First-principles data

Formula & Space group & Case & Functional & Remark & Result \\
\hline
Ag$_2$SiTe$_3$ & #8 & [100], [010] shear strain component = +4.5% & r²SCAN & - & near-Fermi-level density of states (DOS, window half-width ≈ 0.4 eV) 0.361 states/eV per atom; elastic strain energy 0.910 meV per atom; shear stress 0.217 GPa \\
ZrSeTe & #1 & - & rev-vdW-DF2 & - & near-Fermi-level density of states (DOS, window half-width ≈ 0.4 eV) 0.251 states/eV per atom \\
TiRu$_6$Si$_5$ & #65 & +1% axial strain in the [010] direction & AM05 & - & near-Fermi-level density of states (DOS, window half-width ≈ 0.4 eV) 0.207 states/eV per atom \\
LaIrSbO$_6$ & #162 & - & r²SCAN & - & near-Fermi-level density of states (DOS, window half-width ≈ 0.4 eV) 0.251 states/eV per atom; spin polarisation near the Fermi level -70.22 %; maximum site-projected spin moment 0.629 μ_B; total-energy difference E − E(ordered P312) 31.76 meV per atom \\
Co$_6$Zn$_3$Al$_2$Ga & #65 & same cell size and shape as Ir$_6$Zn$_3$Al$_2$Ga & HSE12 & - & near-Fermi-level density of states (DOS, window half-width ≈ 0.4 eV) 0.287 states/eV per atom \\
Zr$_3$TaSe$_8$ & #166 & - & rVV10 & - & near-Fermi-level density of states (DOS, window half-width ≈ 0.4 eV) 0.346 states/eV per atom \\
ZrVMo2N4 & P2/m & P2/m order with 44% unlike pairs & HSE06 & - & near-Fermi-level density of states (DOS, window half-width ≈ 0.4 eV) 0.368 states/eV per atom \\
TaMn$_2$In & #123 & collinear AFM, moments changing sign from one (110) plane to the next & PBEsol & - & near-Fermi-level density of states (DOS, window half-width ≈ 0.4 eV) 0.934 states/eV per atom; maximum site-projected spin moment 1.216 μ_B; energy relative to the FM-initialized state 27.92 meV per Mn atom \\
Mn$_2$PtAl$_3$ & #47 & FM configuration & HISS & - & near-Fermi-level density of states (DOS, window half-width ≈ 0.4 eV) 0.323 states/eV per atom; spin polarisation near the Fermi level -35.17 %; maximum site-projected spin moment 4.056 μ_B \\
D024 TiPt$_3$ & - & - & revTPSS & doubtful: the average over energy may be far from the value at the Fermi level itself, and can even change the other way & near-Fermi-level density of states (DOS, window half-width ≈ 0.4 eV) 0.538 states/eV per atom \\
Zr$_3$Ru$_3$Si$_2$Ge & #189 & ordering with P-62m symmetry, 50% of pairs unlike & BEEF-vdW & - & near-Fermi-level density of states (DOS, window half-width ≈ 0.4 eV) 0.482 states/eV per atom \\
UTcC$_2$ & #62 & [001], [100] shear strain component = +4.5% & mBEEF & - & near-Fermi-level density of states (DOS, window half-width ≈ 0.4 eV) 1.205 states/eV per atom \\